Simulation summary

Within mBEEF, tetragonal Sr2ZrPdO6 (P4/mmm) (P4/mmm chemical order, 67% hetero-pairs) is found to have a density of states within about 0.4 eV of the Fermi level of 0.371 states/eV per atom.
RbK2Cu3As2 (R-3m) was studied in PET-MAD-S 1.6 (machine-learned potential) (remark: without LO-TO splitting), where its highest zone-center phonon equals 282 cm-1.
Within SevenNet-0 (machine-learned potential), LaNd2SnO (P4/mmm) is found to have a lowest optical phonon at the zone centre (negative if imaginary) of 38.61 cm⁻¹.
Within PBEsol, tetragonal AgCuHgSiSe4 (I-4) is found to have a formation energy of -0.3 eV/atom.
hexagonal W2N3 (P63/mmc) (at 4.5 GPa) was studied in HSE06+D3(BJ), where its density of states within about 0.2 eV of the Fermi level equals 0.267 states/eV per atom.
monoclinic BaHfAsPO8 (Cm) (+2.4% biaxial strain parallel to (100), zero out-of-plane strain) was studied in B3LYP, where its computed band gap equals 6.5 eV.
Within HSE06, monoclinic Ta2SnTe6 (C2/m) is found to have a density of states within about 0.2 eV of the Fermi level of 0.328 states/eV per atom.
cubic AgCu7 (Fm-3m) was studied in MACE-MPA-0 (machine-learned potential), where its lowest optical phonon at the zone centre (negative if imaginary) equals 83.41 cm⁻¹.
Within DSH, monoclinic C6H18SSi2 (C2/c) (at 2 GPa) is found to have a computed smallest direct gap of 8.260 eV.
Within r2SCAN+rVV10, Fe2WCSn (P4/mmm) (+2% biaxial strain in the (001) plane) is found to have a magnetic moment of 0.8 μB/atom.
Within r2SCAN+D3(BJ), trigonal AuGaSTe (P3m1) (cell parameters taken from InGaSTe) is found to have a density of states within about 0.2 eV of the Fermi level of 0.362 states/eV per atom.
tetragonal Pd6AuCu (P4/mmm) (under uniaxial strain of +2.4% in the [001] direction, other dimensions fixed) was studied in r2SCAN, where its density of states within about 0.2 eV of the Fermi level equals 1.009 states/eV per atom, its energy relative to the unstrained cell equals 5.687 meV/atom and its uniaxial stress, positive in tension equals 4.877 GPa.